First-principles data

Q: What does r2SCAN meta-GGA give for the (31-1) surface of MgGa2F6 (space group C2/c) (ending in F over 2 F, from the bulk band edges)?
A: The conduction band minimum below the vacuum level is 3.4 eV.

Task: estimate the HSE06 hybrid DFT result for the MgGa2V3O8(1 0 0) surface (space group No. 12) (outermost layer MgVO4, subsurface Ga, from the bulk band edges).
Answer: conduction band minimum below the vacuum level 4.1 eV

Task: estimate the HSE06 hybrid DFT result for the (001) surface of Zn2OS (space group I-42d) (ending in half a plane of Zn over OS, from the bulk band edges).
Answer: conduction band minimum below the vacuum level 3.6 eV

Q: What does r²SCAN+rVV10 give for the (10-10) surface of K3P (space group P63/mmc) (ending in half a plane of K over K2P, from the bulk band edges)?
A: The conduction band minimum below the vacuum level is 1.5 eV.

Task: estimate the r2SCAN meta-GGA result for the Sr2BiV3O11(1 0 0) surface (space group No. 2) (outermost layer a half layer of O, subsurface O, a half layer of O and V, from the bulk band edges).
Answer: conduction band minimum below the vacuum level 4.3 eV

Task: estimate the HSE06 hybrid DFT result for the Y2CuO4(1 1 1) surface (space group No. 64) (outermost layer 2 O, subsurface 2 Y, from the bulk band edges).
Answer: conduction band minimum below the vacuum level 3.4 eV

Q: What does r²SCAN+rVV10 give for the (100) surface of In2TeSe4 (space group I4/m) (ending in Se over Se and In2Te, from the bulk band edges)?
A: The conduction band minimum below the vacuum level is 4.7 eV.

Task: estimate the r²SCAN+rVV10 result for the C14H16CuN6S2(1 1 0) surface (space group No. 36) (outermost layer H, subsurface H (out of H2S), C, 2 H, N, HS (out of H2S) and 2 C, from the bulk band edges).
Answer: conduction band minimum below the vacuum level 3.8 eV

Q: What does HSE06 hybrid DFT give for the Cd(H2PO3)2·H2O(0 1 0) surface (space group No. 2) (outermost layer H, subsurface O, from the bulk band edges)?
A: The conduction band minimum below the vacuum level is 1.9 eV.

Task: estimate the HSE06 hybrid DFT result for the GaMoO4(1 0 0) surface (space group No. 109) (outermost layer O, subsurface GaMoO2, from the bulk band edges).
Answer: conduction band minimum below the vacuum level 4.6 eV

Task: estimate the r2SCAN meta-GGA result for the (100) surface of RbH2PO3 (space group P21/c) (ending in H over P, O, RbO and O, from the bulk band edges).
Answer: conduction band minimum below the vacuum level 0.0 eV

Task: estimate the r²SCAN+rVV10 result for the (131) surface of beta-SnS (space group Cmcm) (ending in Sn over S, from the bulk band edges).
Answer: conduction band minimum below the vacuum level 4.2 eV
Measurements on SnS (Pnma) find an electron affinity of 3.65 eV (single crystal, 300 K, XPS and IPES).

Q: What does r2SCAN meta-GGA give for the Ga2GeS(0 0 1) surface (space group No. 122) (outermost layer a half layer of Ga, subsurface GeS, from the bulk band edges)?
A: The conduction band minimum below the vacuum level is 3.7 eV.

Task: estimate the r2SCAN meta-GGA result for the ordered Mg0.25Zn0.75S(0 1 0) surface (space group No. 6) (outermost layer MgZnS2, subsurface Zn2S2, from the bulk band edges).
Answer: conduction band minimum below the vacuum level 3.2 eV

Task: estimate the r2SCAN meta-GGA result for the (10-11) surface of SrIr2P2 (space group P3221) (ending in half a plane of Ir over P, Ir and P, from the bulk band edges).
Answer: conduction band minimum below the vacuum level 3.8 eV

Q: What does r2SCAN meta-GGA give for the (10-10) surface of La(CO3)F (space group P-62m) (ending in O over C, from the bulk band edges)?
A: The conduction band minimum below the vacuum level is 1.4 eV.

Q: What does HSE06 hybrid DFT give for the (001) surface of MgNi2O4 (space group I41/a) (ending in 2 O over 2 Ni, from the bulk band edges)?
A: The conduction band minimum below the vacuum level is 5.2 eV.

Q: What does r2SCAN meta-GGA give for the ordered FeSe1.5S0.5(1 1 0) surface (space group No. 6) (outermost layer SeS, subsurface 2 Fe, from the bulk band edges)?
A: The conduction band minimum below the vacuum level is 4.2 eV.

Q: What does HSE06 hybrid DFT give for the scheelite-type CaMoO4(1 1 2) surface (space group No. 88) (outermost layer O, subsurface O, from the bulk band edges)?
A: The conduction band minimum below the vacuum level is 3.6 eV.

Q: What does HSE06 hybrid DFT give for the NiSi64(1 1 1) surface (space group No. 215) (outermost layer 16 Si, subsurface 16 Si and Ni, from the bulk band edges)?
A: The conduction band minimum below the vacuum level is 4.2 eV.

Q: What does HSE06 hybrid DFT give for the cubic PbF2(3 3 1) surface (outermost layer F, subsurface Pb, from the bulk band edges)?
A: The conduction band minimum below the vacuum level is 1.5 eV.

Task: estimate the r2SCAN meta-GGA result for the BaGa2B2O7(1 1 0) surface (space group No. 63) (outermost layer O, subsurface GaO2, from the bulk band edges).
Answer: conduction band minimum below the vacuum level 2.0 eV

Q: What does r2SCAN meta-GGA give for the (100) surface of TmNiBi (space group F-43m) (ending in Ni over TmBi, from the bulk band edges) (remark: 4f levels left out)?
A: The conduction band minimum below the vacuum level is 3.4 eV.

Q: What does r2SCAN meta-GGA give for the TiFeRhAl(1 1 0) surface (space group No. 216) (outermost layer TiFeRhAl, subsurface TiFeRhAl, from the bulk band edges)?
A: The conduction band minimum below the vacuum level is 4.1 eV.

Task: estimate the HSE06 hybrid DFT result for the BaAg2GeS4(1 0 0) surface (space group No. 121) (outermost layer 2 S, subsurface BaAg2Ge, from the bulk band edges).
Answer: conduction band minimum below the vacuum level 3.9 eV

Q: What does HSE06 hybrid DFT give for the Sr2VO(AsO4)2(1 0 -1) surface (space group No. 9) (outermost layer O, subsurface O and O, from the bulk band edges)?
A: The conduction band minimum below the vacuum level is 3.7 eV.

Task: estimate the r2SCAN meta-GGA result for the YBO2Te(1 0 0) surface (space group No. 36) (outermost layer YBO2Te, subsurface YBO2Te, from the bulk band edges).
Answer: conduction band minimum below the vacuum level 2.6 eV

Task: estimate the HSE06 hybrid DFT result for the (001) surface of Ba4SrSn5O15 (space group P4/mmm) (ending in BaO over SnO2, BaO, SnO2, BaO, SnO2 and BaO, from the bulk band edges).
Answer: conduction band minimum below the vacuum level 2.1 eV

Task: estimate the HSE06 hybrid DFT result for the Na3HoCl6(0 0 1) surface (space group No. 14) (outermost layer NaCl, subsurface Cl, from the bulk band edges) (remark: 4f levels left out).
Answer: conduction band minimum below the vacuum level 1.3 eV

Q: What does r2SCAN meta-GGA give for the ordered Ga0.25Al0.75N(0 1 0) surface (space group No. 6) (outermost layer Al2N2, subsurface GaAlN2, from the bulk band edges)?
A: The conduction band minimum below the vacuum level is 2.0 eV.

Task: estimate the HSE06 hybrid DFT result for the defect spinel Zn2Ti3O8(1 1 0) surface (outermost layer a half layer of Ti2O4, subsurface 2 O, from the bulk band edges).
Answer: conduction band minimum below the vacuum level 4.6 eV

Q: What does HSE06 hybrid DFT give for the Eu4OBr6(11-20) surface (space group No. 186) (outermost layer Br (out of EuBr2), subsurface EuBr (out of EuBr2) and Eu2OBr2, from the bulk band edges)?
A: The conduction band minimum below the vacuum level is 1.9 eV.